{"compound": "monoclinic AgGa5Se8", "space_group": "C2", "method": "r2SCAN meta-GGA", "lattice vibrational free energy at 50 K [meV atom⁻¹]": 28, "lattice vibrational free energy at 100 K [meV atom⁻¹]": 22, "lattice vibrational free energy at 200 K [meV atom⁻¹]": 0.0, "lattice vibrational free energy at 298 K [meV atom⁻¹]": -34, "lattice vibrational free energy at 600 K [meV atom⁻¹]": -179, "lattice vibrational free energy at 1000 K [meV atom⁻¹]": -432}
{"compound": "orthorhombic Na2MgSiO4", "space_group": "Pna2_1", "method": "r2SCAN meta-GGA", "lattice vibrational free energy at 50 K [meV atom⁻¹]": 75, "lattice vibrational free energy at 100 K [meV atom⁻¹]": 74, "lattice vibrational free energy at 200 K [meV atom⁻¹]": 65, "lattice vibrational free energy at 298 K [meV atom⁻¹]": 50, "lattice vibrational free energy at 600 K [meV atom⁻¹]": -33, "lattice vibrational free energy at 1000 K [meV atom⁻¹]": -196}
{"compound": "cubic Cs3Re3S4I4", "space_group": "Fm-3m", "method": "r2SCAN+rVV10", "lattice vibrational free energy at 50 K [meV atom⁻¹]": 27, "lattice vibrational free energy at 100 K [meV atom⁻¹]": 20, "lattice vibrational free energy at 200 K [meV atom⁻¹]": -8, "lattice vibrational free energy at 298 K [meV atom⁻¹]": -46, "lattice vibrational free energy at 600 K [meV atom⁻¹]": -205, "lattice vibrational free energy at 1000 K [meV atom⁻¹]": -475}
{"compound": "hexagonal SrZn5", "space_group": "P6/mmm", "method": "r2SCAN meta-GGA", "lattice vibrational free energy at 50 K [meV atom⁻¹]": 22, "lattice vibrational free energy at 100 K [meV atom⁻¹]": 16, "lattice vibrational free energy at 200 K [meV atom⁻¹]": -8, "lattice vibrational free energy at 298 K [meV atom⁻¹]": -44, "lattice vibrational free energy at 600 K [meV atom⁻¹]": -200, "lattice vibrational free energy at 1000 K [meV atom⁻¹]": -466}